Calculated properties

Q: What does HSE06-D3(BJ)//r²SCAN+rVV10 give for the etch step (*N)SiF3 + ClF3(g) → *N(ClF2) + SiF4(g) (ClF3 breaking the last Si-N back bond; once the site has reacted with 2 HF) on β-Si3N4(0001) with 6.0 NH2 and 6.0 NH per nm² (1.50 nm² cell) (remark: not checked against measurements)?
A: The reaction energy ΔE = E(separated products) − E(separated reactants) is -2.26 eV.